Simulation summary

[r2SCAN+U] ZnInMoO₄ in Imma: effective mass of holes in the b direction = 4.6 m₀, c-axis hole mass m_h,c = 4.8 m₀, effective hole mass parallel to a = 7.0 m₀
[DFT (r2SCAN)] MgHfAgAu in F-43m: enthalpy of formation = -0.4 eV/atom